Calculated properties

WC run on CrSbS₃, nanosheet, ε_biax = -2.4% in plane finished: mean density of states in a window of roughly ±0.2 eV centred on E_F = 0.356 states/eV per atom, degree of spin polarisation around E_F = 87.74 %, largest single-site spin moment (m_max) = 3.104 Bohr magnetons, E_strained − E_unstrained = 6.091 meV per atom, mean in-plane stress (σ_xx + σ_yy)/2 (negative in compression) = -1.865 N/m
HSE06 run on rhombohedral Sr₃Mn₂O₈ (space group R-3m, rhombohedral), at the lattice parameters of Ba₃Mn₂O₈ finished: computed E_gap = 3.28 eV
GGA-PBEsol run on cubic La₂NiTiS₆ (space group Fm-3m, cubic) finished: computed E_gap = 0.00 eV
PW91 run on LaScBr4Cl2 (space group Pm), -1.5% uniaxial strain along [001] (remark: doubtful: the cell may not be fully relaxed) finished: directionally averaged hole effective mass (harmonic mean) = 2.157 m_e
r²SCAN run on orthorhombic TiNbSi₄ (space group Pmma, orthorhombic), (001) plane strained biaxially by -1.5% finished: longest Si–neighbour distance in the first coordination sphere = 3.140 angstrom, strain perpendicular to the (001) plane = 1.059 %
WC run on orthorhombic Ta₂AuCu (space group Pmmm, orthorhombic) finished: computed E_gap = 0.00 eV
PBE+D3(BJ) run on Zn2SSe (space group R3m) finished: energy relative to the Pmn21 phase = -0.98 meV per atom
PBE+U run on rhombohedral Mn₂NiMoO₆ (space group R3, rhombohedral) finished: net spin moment = 0.20 μB per atom